Computed values

crystal; case; method; remark; Fermi level, counted upwards from the conduction band minimum, at which the ion takes two electrons and parts into a neutral O vacancy and a distant ion (charge +1) [eV]
fluorine substituting for oxygen in amorphous InGaZnO₄ generated with a cooling rate of 270 K/ps; at an O site with original Zn–O bonds of 1.87 and 1.98 Å and In–O bonds of 2.08 and 2.22 Å; DFT-r2SCAN; "a learned potential made the glass; not checked against measurements; one site in one model"; 0.88